{"formula": "Ta2Al", "case": "(101)-oriented film, roughly 10 angstroms thick", "xc": "DFT (PBEsol)", "a [Å]": 6.298, "b [Å]": 8.100, "mean distance to the closest neighbouring atom [Å]": 2.645, "thickness between the outermost atoms [Å]": 8.512}
{"formula": "orthorhombic Y3CuPd3Ga4", "sg": "Imm2", "xc": "PET-MAD-S 1.6 (machine-learned potential)", "enthalpy of formation [eV atom⁻¹]": -0.80}
{"formula": "monoclinic MnPd10", "sg": "C2/m", "case": "(1 0 0) surface, 13.4 Å slab", "xc": "SevenNet-l3i5 (machine-learned potential)", "surface energy γ [J m⁻²]": 1.50}
{"formula": "orthorhombic ZrTi3Ta4Ge4", "sg": "Amm2", "xc": "DFT (PBEsol)", "enthalpy of formation [eV atom⁻¹]": -0.55}
{"formula": "monoclinic InGa5PAs5", "sg": "Pm", "case": "point defect V(Ga)⁰ (site 2 of 5), 24 atoms per supercell, pure elements as reference", "xc": "r2SCAN+D4", "remark": "doubtful", "defect formation energy [eV]": 3.63}
{"formula": "orthorhombic CaYRh4Ge4", "sg": "Cmmm", "case": "point defect Ir(Rh), sublattice concentration 1/12", "xc": "hybrid DFT (HSE06)", "density of states N(E) averaged over approximately E_F ± 0.4 eV [states/eV per atom]": 0.305}
{"formula": "La2CoCrO6", "sg": "R-3", "case": "neutral La vacancy, 40-atom cell", "xc": "DFT (r2SCAN)", "net μ_spin per cell [μB]": 17, "largest single-site spin moment (m_max) [μB]": 2.457}
{"formula": "orthorhombic UFe2CSi", "sg": "Cmcm", "case": "(1 0 0) surface, 7.3 Å slab", "xc": "DFT (PBEsol)", "mean distance to the closest neighbouring atom [Å]": 2.014, "film thickness t from the outermost nuclear positions [Å]": 6.021, "min. internuclear distance [Å]": 1.732}
{"formula": "tialite (aluminum titanate)", "case": "point defect Pd(Al), 25% Pd doping", "xc": "TASK", "net μ_spin per cell [μB]": 1, "largest single-site spin moment (m_max) [μB]": 0.615}
{"formula": "rhombohedral SrLa2SnO6", "sg": "R-3", "case": "point defect Ba(Sr), sublattice concentration 1/4", "xc": "DFT (r2SCAN)", "a [Å]": 6.166, "cell length c [Å]": 14.53, "mean distance between the dopant and its 6 nearest neighbours [Å]": 2.572, "volumetric strain based on volume per atom [%]": 2.013}
{"formula": "orthorhombic EuFeO3", "sg": "Pnma", "case": "(1 0 0) surface, 8.0 Å slab", "xc": "hybrid DFT (HSE06)", "remark": "not the ground state; doubtful: the result may owe much to the strain of another method's geometry", "net magnetization [μB/atom]": 2.20}
{"formula": "trigonal tantalum hemicarbide", "sg": "P-31m", "xc": "SG4", "remark": "doubtful: it includes the strain energy of another functional's geometry", "enthalpy of formation [eV atom⁻¹]": -0.62, "experimental value": "Ta2C (P-3m1): formation enthalpy -210 kJ/mol, or -0.72 eV/atom (298.15 K)"}
{"formula": "MgCoSn", "sg": "P4/nmm", "xc": "hybrid DFT (HSE06)", "net magnetization [μB/atom]": 0.59}
{"formula": "Ga7AlP4As4", "sg": "P3m1", "xc": "MACE-MPA-0+D3(BJ) (machine-learned potential)", "bulk modulus B_0 [GPa]": 83}
{"formula": "ScMnCo2C", "sg": "P2/m", "case": "neutral Co vacancy, 30-atom cell", "xc": "DFT (PBEsol)", "density of states N(E) averaged over approximately E_F ± 0.4 eV [states/eV per atom]": 0.805, "spin polarization P close to the Fermi level [%]": -37.86, "net μ_spin per cell [μB]": 11.26, "largest single-site spin moment (m_max) [μB]": 1.315}
{"formula": "orthorhombic RbKMn2Cl6", "sg": "Cmmm", "xc": "WC", "largest single-site spin moment (m_max) [μB]": 4.357}
{"formula": "triclinic Be2GeSiAs2P2", "sg": "P1", "xc": "vdW-DF-cx", "remark": "doubtful: it includes the strain energy of another functional's geometry", "enthalpy of formation [eV atom⁻¹]": -0.26}
{"formula": "monoclinic Zr2TiN2", "sg": "C2/m", "case": "(1 0 0) surface, 9.2 Å slab", "xc": "DFT (PBEsol)", "surface energy γ [J m⁻²]": 2.77}
{"formula": "W3MoS3Te5", "sg": "P1", "case": "neutral Te vacancy (site 1 of 5), 24-atom cell, from the pure elements", "xc": "hybrid DFT (HSE06)", "remark": "doubtful: it includes the strain energy of another functional's geometry", "defect formation energy [eV]": 2.59}
{"formula": "monoclinic LaPbO2Cl", "sg": "P21/m", "case": "(0 0 1) surface, 15.8 Å slab", "xc": "HSE12", "ionisation energy [eV]": 5.95}
{"formula": "triclinic Al2Sn2Si2O11", "sg": "P-1", "xc": "HSE06+D3(BJ)", "theoretical electronic band gap [eV]": 3.68}
{"formula": "trigonal Mg4BC", "sg": "P3m1", "xc": "hybrid DFT (HSE06)", "atomic volume [Å³/atom]": 14.8}
{"formula": "monoclinic HfZrTi2Si8", "sg": "Pm", "case": "point defect V(Ti)⁰ (site 2 of 2), simulation box of 24 atoms", "xc": "DFT (r2SCAN)", "density of states N(E) averaged over approximately E_F ± 0.4 eV [states/eV per atom]": 0.279}
{"formula": "Ba5Nb4O15", "sg": "P-3m1", "xc": "hybrid DFT (HSE06)", "enthalpy of formation [eV atom⁻¹]": -3.02}
{"formula": "Zr2AuAg", "sg": "P4/mmm", "case": "(110) surface, 6.5 Å film", "xc": "EAM (force field)", "surface energy γ [J m⁻²]": 1.30}
{"formula": "RuCo5Ni4", "sg": "Pm", "xc": "DFT (r2SCAN)", "a [Å]": 4.302, "b [Å]": 4.058, "cell length c [Å]": 6.659, "conventional unit cell angle β [deg]": 108.7}
{"formula": "chalcopyrite MgSnAs2", "sg": "I-42d", "xc": "hybrid DFT (HSE06)", "modulus of rigidity (Hill average) [GPa]": 25.67, "VRH-averaged elastic modulus E [GPa]": 66.46, "C11 [GPa]": 76.47, "C12 [GPa]": 42.00, "C13 [GPa]": 43.53, "C33 [GPa]": 74.86}
{"formula": "YCu3Al2", "sg": "Cmmm", "case": "neutral Cu vacancy (8-fold site), 36-atom cell, from the pure elements", "xc": "PET-OMAD-S (machine-learned potential)", "defect formation energy [eV]": 1.31}
{"formula": "NbCu2", "sg": "I4/mmm", "case": "(100) surface, 4.1 Å film", "xc": "vdW-DF3-opt2", "work function φ [eV]": 4.57}
{"formula": "trigonal HfTaS2Se2", "sg": "P3m1", "case": "point defect V(Se)⁰ (next to 3 Hf), simulation box of 24 atoms", "xc": "r2SCAN+D3(BJ)", "average outward displacement of the defect's nearest neighbors [Å]": -0.015, "maximum host-atom displacement [Å]": 0.038}
{"formula": "orthorhombic Hf2TiMoN2", "sg": "Amm2", "xc": "DFT (LDA)", "density of states N(E) averaged over approximately E_F ± 0.2 eV [states/eV per atom]": 0.549}
{"formula": "hexagonal Sc5Sb3S", "sg": "P63/mcm", "case": "point defect In(Sc) (8-fold site), 3.33% In doping", "xc": "DFT (r2SCAN)", "density of states N(E) averaged over approximately E_F ± 0.4 eV [states/eV per atom]": 0.665}